Calculated properties

Within r2SCAN meta-GGA, C15 ScIr2 in #227 is found to have a density of 14.32 g/cm³, an energy above competing phases of 37 meV/atom, a cohesive energy of 6.90 eV/atom and a states at Fermi level of 0.61 per eV per atom.

Within r2SCAN meta-GGA, tungsten germanide (W5Ge3) in #140 is found to have a density of 15.62 g/cm³, an energy above competing phases of 225 meV/atom, a cohesive energy of 6.21 eV/atom and a states at Fermi level of 0.50 per eV per atom.